Within HSE06, a Si vacancy near the interface of HfSiO4 on Si(001) (4.6 Å into the Si from interface 1, the upper (001) face of Si against HfSiO4, at a site bonded to 4 Si) (remark: one site in one model; shallow levels aren't counted; a nearby site is lower; a lower state of another sort isn't counted) is found to have an equilibrium charge state at EF = E_VBM of Si of 1 e and a stable defect charge at the n-type limit of the Si gap (EF = E_CBM) of -2 e.